Computed values

When SiH3N(CH3)2* → N(CH3)2* + SiH3* on silicon-terminated C54-TiSi2(111) with 13.2 preadsorbed F/nm² (A = 1.36 nm²) is calculated with rev-vdW-DF2 (remark: the layer has a lower arrangement that the search missed; the barrier may be too high, as the path starts above the reactants' lowest state; the surface itself rearranges; counts from the reactant's rearranged layer; the top may be too high, as its layer is in a higher form than the reactant's; the search may have missed a lower arrangement of the layer; may include a further rebuilding of the surface; the layer is metastable), the N-Si bond length in the transition state (breaking bond) is 2.16 Å, the TS imaginary mode frequency with a frozen slab (absolute value) is 159 cm-1, the transition-state net Bader charge of the adsorbate is -0.18 e and the zero-point energy contribution to the forward activation barrier is -0.03 eV.

When the reaction SiN(C(CH3)(NCH(CH3)2))(CH(CH3)2)* → iPr-amd* + Si* on Ni/Si-terminated NiSi(010) (axes b < a < c) (iPr-amd: N,N'-diisopropylacetamidinate) is calculated with rev-vdW-DF2 (remark: the surface itself rearranges), the N-Si bond length in the transition state (breaking bond) is 2.23 Å, the TS imaginary mode frequency with a frozen slab (absolute value) is 60 cm-1, the transition-state net Bader charge of the adsorbate is -0.40 e and the zero-point energy contribution to the forward activation barrier is -0.03 eV.

When the surface reaction SiClN(CH3)2* → N(CH3)2* + SiCl* on tetragonal MoSi2(110) (Mo/Si termination) is calculated with rev-vdW-DF2, the N-Si bond length in the transition state (breaking bond) is 2.64 Å, the TS imaginary mode frequency with a frozen slab (absolute value) is 148 cm-1, the transition-state net Bader charge of the adsorbate is -0.65 e and the zero-point energy contribution to the forward activation barrier is -0.07 eV.